Simulation summary

1T-hafnium diselenide
functional: rev-vdW-DF2
single-crystal elastic constant C33: 41.19 GPa
single-crystal elastic constant C44: 12.39 GPa
Poisson's ratio (Voigt–Reuss–Hill average): 0.219

Be3MgO4 (beryllium magnesium oxide) (space group I-42m)
functional: GGA-PBE
single-crystal elastic constant C33: 232.6 GPa
single-crystal elastic constant C44: 140.8 GPa
Poisson's ratio (Voigt–Reuss–Hill average): 0.265
longitudinal wave velocity of the polycrystalline aggregate: 10.27 km/s
polycrystalline transverse sound velocity: 5.806 km/s
Debye temperature from elastic constants: 956.1 K